Simulation summary

Q: What does GGA-PBE give for orthorhombic Ru₃Rh (001) (No. 63) (4.3 Å thick)?
A: The mean distance to the nearest neighbour is 2.532 Å, the distance between the film's outermost nuclei is 2.110 Å and the shortest distance between two atoms is 2.504 Å.

Q: What does GGA-PBE give for wurtzite AlN (101̄0) (10.8 Å thick)?
A: The mean distance to the nearest neighbour is 1.848 Å, the distance between the film's outermost nuclei is 8.939 Å and the shortest distance between two atoms is 1.773 Å.